crystal & space group & system & theory & volume [Å³ per atom] \\
\hline
Rb$_2$Ni$_3$S$_4$ & Fmmm, No. 69 & under uniaxial strain of -1.5% in the [010] direction & vdW-DF-cx & 20.9 \\
LiZnB$_2$ & P$\bar{6}$m2, No. 187 & under 4 GPa & SevenNet-l3i5 (machine-learned potential) & 9.8 \\